First-principles data

Calculations on the etch step (*C)3SiH + H2O2(g) → (*C)2SiH(OH) + *C(OH) (H2O2 breaking the Si-C back bond) on 4H-SiC(0001) with a single hydrogen atom chemisorbed on each first-layer Si atom (simulation cell of 0.98 nm²) with r2SCAN+rVV10 (remark: not checked against measurements; on the hexagonally stacked one of this polytype's two terraces; other bonds change too) yield a reaction energy (from the separated reactants to the product) of -0.30 eV.
With ωB97M-V/SMD//B3LYP-D4, we obtain for F⁻-mediated scission of the Si-Si σ bond in SiH₃-SiH₃ in water (cluster model of silicon) (4 extra explicit H2O, [etchant] = 1 M, associative pathway) (remark: this method missed its lab check; rough, as its top isn't a saddle) a gas-phase electronic part of the Gibbs energy barrier at 25 °C of 3.9 kJ/mol, a continuum solvation part of the Gibbs energy barrier at 25 °C of 34.1 kJ/mol, a zero-point part of the Gibbs energy barrier at 25 °C of 0.7 kJ/mol, a thermal enthalpy part of the Gibbs energy barrier at 25 °C of 3.1 kJ/mol and an entropic (-TΔS) part of the Gibbs energy barrier at 25 °C of 40.2 kJ/mol.
Calculations on the gas-phase ion-pair formation e⁻ + CuCp(OH) → Cu(OH)⁻ + Cp⁺ + e⁻ with CCSD(T)//ωB97X-D3(BJ) (remark: not checked against measurements) yield a thermochemical threshold energy at 0 K of 9.70 eV.
Calculations on vacancy-mediated In diffusion in hexagonal NbN (P6̄m2, #187) (N-substitutional, in a pair with V_N, rich limits at Δμ_i = 0 or zero vacancy formation energy, whichever is reached first, without other compounds) with PBEsol on r2SCAN geometries (remark: the same calculation in r2SCAN missed its lab check; diffusion in real samples may be far faster) yield an activation energy of diffusion with equilibrium vacancies (Nb-rich) of 4.39 eV and an activation energy of diffusion with equilibrium vacancies (N-rich) of 7.05 eV.
Calculations on the reaction Ni(CH2CHCH2)* → Ni* + CH2CHCH2* on Si-terminated NiSi2(111) precovered with 15.6 Ni per nm² (1.15 nm² cell) with r2SCAN+rVV10//rev-vdW-DF2 (remark: this method puts whole depositions too far uphill) yield a reaction energy (each species adsorbed separately) of 0.58 eV.
With ωB97M-V/SMD//B3LYP-D4, we obtain for Si-H bond oxidation of SiF₃-H by H₂O₂ together with F⁻ in water (3 extra explicit H2O, preassociated etchant at 1 mol/L, multistep oxidation) (remark: this method missed its lab check; the change with temperature is unreliable) a Gibbs energy barrier at 80 °C (largest rise from the reactants or any minimum reached first, even off the path) of 77.4 kJ/mol and a log10 of the Eyring rate per bond in s⁻¹ (80 °C, 1 mol/L of preassociated etchant) of 1.4.
With ωB97X-D3(BJ), we obtain for the reactant-side complex (gas-phase protolysis, W(NH₂)₃Br₂ + NH₃ → W(NH₂)₄Br + HBr) (2S+1 = 2) a H-Br distance (bond that the reaction forms) of 2.76 Å and a H-Br Mayer bond order (bond that the reaction forms) of 0.00.
Calculations on Hf on Si's site near the interface of Hf0.5Zr0.5O2/SiO2 on Si(001) (interface 2: first SiO₂/Hf₀.₅Zr₀.₅O₂ interface, depth in amorphous Hf₀.₅Zr₀.₅O₂: 0.1 Å, nearest neighbors of site: 4 O) with DFT-HSE06 (remark: one site in one model; this method missed its lab check) yield an isotropic Zr-91 hyperfine coupling of the atom with the most spin (charge state -1) of -27.6 MHz.
Calculations on the gas-phase dissociation SbH(tBu)2⁻ → SbH(tBu)⁻ + tBu with ωB97M-V//ωB97X-D3(BJ) (remark: not checked against measurements; the ion is at best metastable) yield a dissociation energy at 0 K of 0.38 eV.
Calculations on O vacancy close to the Ge(111)/GeO₂ interface (4.7 Å from interface 1 in a-GeO₂, coordinated by 2 Ge) with TASK (remark: one site in one model; the same calculation in HSE06 missed its lab check) yield an effective correlation energy U (charge +1) of -1.28 eV.
With RPBE//rev-vdW-DF2, we obtain for H abstraction from CH₃OH* forming CH₂OH* and H* on Ru(101̄5) functionalized with 1.8 acac per nm² (1.69 nm² cell, acac: acetylacetonate) (remark: the clean surface's cell may differ in width) an energy of the transition state less that on the clean surface, both relative to the gas of 0.32 eV.
With ωB97M-V//r2SCAN+rVV10, we obtain for AlEt3 adsorbed on Si0.5Ge0.5(100)-(2×1), with one Cl on each dimer atom (coverage 0.82 per nm², reacted: split into AlC4H10Cl (with Cl from the surface, unbound) and C2H5 (on Si), 1 Al-C bond opened) (remark: not checked against measurements; one random arrangement of the alloy; counts from the monomer, though the vapour can be largely dimers; other products may be lower) a reactive adsorption energy from the gas (negative if exothermic) of -1.92 eV.
Calculations on the band of the bend of CH bonded to two C and Ru (mixed with the C-C stretch of CH bonded to two C and Ru; the highest in wavenumber of 5 such; 2 modes per cell) at the reacting site before the step O-Ru(C5H5)* + H2O → O-Ru(OH)* + CpH (earlier: RuCp2 binds at O-H and loses Cp as CpH) on (101) surface of α-cristobalite SiO₂ with 4.9 Q³ silanols/nm² (in-plane cell area of 1.6 nm²) with r2SCAN+rVV10 yield a share of the named motion in the band of 56 %.
Calculations on the Ta_Zr-Hᵢ complex in monoclinic ZrO₂ (charge +1, spin 1/2, about C1 symmetry, nucleus: O with 1 Ta at 2.09 Å and 3 Zr at 2.17 to 2.28 Å, 2.09 Å from the atom with the most spin) with DFT-HSE06 (remark: this charge is never the stable one) yield a principal ¹⁷O hyperfine value (smallest in size) of 5.86 MHz, a principal ¹⁷O hyperfine value (middle in size) of 7.85 MHz, a principal ¹⁷O hyperfine value (largest in size) of -15.1 MHz and a core-polarization part of the isotropic ¹⁷O hyperfine coupling of 4.04 MHz.
Calculations on reacted XeF2 (split into Xe (on Al) and 2 × F (on Al)) on clean (101̄0) surface of AlN (surface concentration Γ = 1.08 nm⁻²) with r2SCAN on r2SCAN+rVV10 geometries (remark: other products may be lower) yield a shift of the vacuum level by the adsorbate (relative to the adsorbate-free surface) of 0.53 eV.
With r2SCAN ΔSCF, we obtain for an O atom (of a hydroxyl; neighbours Ga at 2.00 Å (which has 5 O), In at 2.13 Å (5 O), In at 2.47 Å (5 O); H at 1.000 Å; 1.0 Å from the defect) at interstitial H (charge +1; as a hydroxyl; nearest metals Zn at 2.5 Å, Ga at 2.5 Å, Zn at 2.5 Å, In at 2.7 Å and In at 2.7 Å) in amorphous InGaZnO_x (In/Ga/Zn molar ratio 2/1/2) (remark: a learned potential made the glass; includes a lasting rearrangement of the glass; without the cell's charged background, about 0.2 eV higher per unit of positive charge) a core-level O 1s binding-energy shift (relative to its element's mean in the defect-free film) of 0.98 eV.
Calculations on an O atom (bonded to 2 Al at 1.71 to 1.77 Å with an angle of 111°; 4.7 Å from the defect's centre; 3.1 Å into the amorphous Al2O3 from the interface at the Si face (0001) of 4H-SiC) at interstitial H (charge -1; 2.9 Å into the amorphous Al2O3 from the interface at the Si face (0001) of 4H-SiC) in a stack of 4H-SiC(0001) with an overlayer of Al₂O₃ with r2SCAN ΔSCF on HSE06 geometries (remark: atoms' shifts narrowly missed their lab check; one small model of the interface; includes a wider rearrangement of the stack) yield a core-level O 1s binding-energy shift (relative to the mean line inside the amorphous Al2O3 without the defect) of -2.08 eV.
Calculations on interstitial Pt in alpha-Al2O3 (R-3c) (net spin 1 μB at charge +3 and 0 μB at charge +2) with HISS (remark: the same atoms are lower as another defect; such values missed their lab check) yield a relaxation energy (charge +3, from the geometry of charge +2) of 1.65 eV, a Huang Rhys factor (charge +3, from the geometry of charge +2) of 28, an effective phonon energy (charge +3, along the +3/+2 configuration coordinate) of 52 meV, a relaxation energy (charge +2, from the geometry of charge +3) of 1.79 eV, a Huang Rhys factor (charge +2, from the geometry of charge +3) of 31 and an effective phonon energy (charge +2, along the +3/+2 configuration coordinate) of 52 meV.
Calculations on subsurface B_i in Mo(100) (1.3 B nm⁻², minimum-energy site for 2.15 Å ≤ depth ≤ 4.3 Å) with rev-vdW-DF2 yield a height of B above the clean surface's top atoms of -4.46 Å, a distance from B to the nearest Mo of 2.00 Å and a Bader charge of B of -0.94 e.
With optB88-vdW//rev-vdW-DF2, we obtain for the Ir(acac)3* → Ir(CH₃C(O)CC(CH₃)O)(acac)2* + H* step on iridium (211) bearing 4.4 adsorbed Al atoms per nm² (1.82 nm² cell, acac: acetylacetonate) (remark: the same calculation in rev-vdW-DF2 missed its lab check on clean surfaces' barriers; the clean surface was searched harder than the layer) an energy of the transition state less that on the clean surface, both relative to the gas of -0.07 eV.
With ωB97M-V//ωB97X-D3(BJ), we obtain for the pre-reaction complex of the gas-phase ligand exchange In(CH₃)Cl₂ + Al(CH₃)₃ → In(CH₃)₂Cl + Al(CH₃)₂Cl (singlet state) (remark: not checked against measurements) an enthalpy at 298 K relative to the separated reactants of -34.1 kJ/mol.
Calculations on a Mg monomer on bare TaC(100) (prior to any reaction with the substrate) with DFT-PBEsol (remark: the same calculation in r2SCAN+rVV10 missed its lab check) yield a binding energy against the free atom (positive if bound) of 1.21 eV.
With r2SCAN+rVV10, we obtain for a single W adatom on Al(111) with In in a quarter of its top layer (remark: functionals disagree on its spin; the added element's arrangement is assumed) a distance to the nearest Al atom (at the easiest hop's saddle) of 2.38 Å, a height above the clean surface's outermost atom (at the easiest hop's saddle) of 0.48 Å and a magnitude of its Hirshfeld spin moment (at the easiest hop's saddle) of 1.48 μB.
Calculations on the F_O-La_Hf complex in orthorhombic HfO₂ (Pca2₁, #29) (charge +1, spin 1/2, on the O site with 3 Hf at a mean 2.10 Å, about C1 symmetry, nucleus: La with 7 O at 2.29 to 2.97 Å and 1 F at 2.46 Å, part of the defect, 2.31 Å from the atom with the most spin) with DFT-HSE06 (remark: a lower, rearranged state exists; the electron may be partly the host's own) yield a net spin on the atom (in its Voronoi cell) of 0.033 electrons, a net s spin on the atom (in its PAW sphere) of 0.004 electrons, a net p spin on the atom (in its PAW sphere) of 0.019 electrons, a net d spin on the atom (in its PAW sphere) of 0.008 electrons and a net f spin on the atom (in its PAW sphere) of 0.005 electrons.
With r2SCAN+rVV10, we obtain for the reaction Ga (adatom) + In (top layer) → Ga (top layer) + In (adatom) (incorporation of an adatom) on clean (110) surface of InAs (A = 1.57 nm² per surface cell) (remark: not checked against measurements) an incorporation energy (negative if favourable) of -0.44 eV.
Calculations on the point defect Hg_Si in beta-Si₃N₄ (charge 0, spin 1, about Cs symmetry, nucleus: Si with 4 N at 1.72 to 1.73 Å, 1.73 Å from the atom with the most spin) with DFT-HSE06 (remark: the isotropic part lacks core polarization) yield an isotropic ²⁹Si hyperfine coupling a of 13.6 MHz and an axial ²⁹Si hyperfine coupling b (A∥ = a + 2b) of -0.23 MHz.
With PBEsol on rescaled r2SCAN geometries, we obtain for (0001) cleavage of hexagonal NbSi₂ (P6₂22, #180) (C40-type, cleavage between two mixed Nb–Si planes spaced 2.19 Å apart) (remark: not checked against measurements; may be of another magnetic state) a relaxed work of separation (both faces together, in the 1×1 cell) of 5.03 J/m², a rigid work of separation (both faces together, unrelaxed) of 5.15 J/m² and a peak traction (in rigid separation, estimated at r2SCAN's peak opening) of 38.0 GPa.
Calculations on F hopping between interstitial positions in hexagonal MoC (P6̄m2, #187) (along the migration path, F displaces a host C atom and occupies its site) with RPBE on rescaled r2SCAN geometries (remark: not checked against measurements) yield a migration barrier for diffusion in three dimensions (without zero-point energy) of 2.41 eV and a migration barrier for diffusion in three dimensions (with zero-point energy from r2SCAN) of 2.41 eV.
With rev-vdW-DF2 on r2SCAN+rVV10 geometries, we obtain for one triplet O2 molecule in a-GeO₂ (at the minimum-energy site of one simulation cell, centre 3.22 Å from the closest atom of the guest-free glass, closest contact O···O = 3.14 Å) (remark: not checked against measurements; a learned potential made the glass; the search can miss sites where the gas takes an electron or reacts) a solution energy (from the free gas, negative if bound) of -0.24 eV.
With DFT-HSE06, we obtain for o-ZrO₂ (Pca21) with 12.5 cation % Al filled layer by layer into adjacent cation planes stacked along [001] and compensating vacancies at 3.12% of the O positions (fully relaxed Zr₂₈Al₄O₆₂ supercell) (remark: not checked against measurements; the polar phase is strongly distorted; uncertain, as one strain is very soft) a Hill bulk modulus of 140 GPa and a Hill shear modulus of 45 GPa.
With DFT-r2SCAN, we obtain for an In atom (with a share of the trapped electrons; neighbours O at 2.15, 2.16, 2.23 and 2.32 Å; nearest metal Ga at 2.97 Å; 1.83 Å from the defect) at an O vacancy (charge 0; the missing O was bonded to 1 In and 2 Ga; nearest metals Ga at 1.8 Å, In at 1.8 Å, Ga at 2.6 Å, Ga at 3.3 Å and Ga at 3.3 Å) in amorphous InGaZnO_x (In/Ga/Zn molar ratio 1/4/1) (remark: not checked against measurements; a learned potential made the glass; with the core hole its sign may differ) an initial-state In 1s binding-energy shift (relative to its element's mean in the defect-free film) of 0.07 eV and an initial-state In 1s binding-energy shift (relative to the same atom without the defect) of 0.11 eV.
With ωB97M-V//ωB97X-D3(BJ), we obtain for the gas-phase reaction Hf(N(CH3)2)3Cp + cyclo[NHSiH2NHSiH2] → Hf(NHSiH2NHSiH2(cyclo[CHCHCHCHCH]))(N(CH3)2)3 (second reactant: a molecular model of a silazane ring of two Si; surface modeled: silicon nitride) (remark: not checked against measurements; the new group bends back onto the metal, which a surface may not allow; a structure keeps a stray imaginary mode) a reaction enthalpy at 298 K of -17.5 kJ/mol, a Gibbs energy of reaction at 100 °C and 1 bar of 49.6 kJ/mol, a Gibbs energy of reaction at 200 °C and 1 bar of 68.8 kJ/mol, a Gibbs energy of reaction at 300 °C and 1 bar of 87.9 kJ/mol and a Gibbs energy of reaction at 400 °C and 1 bar of 107.1 kJ/mol.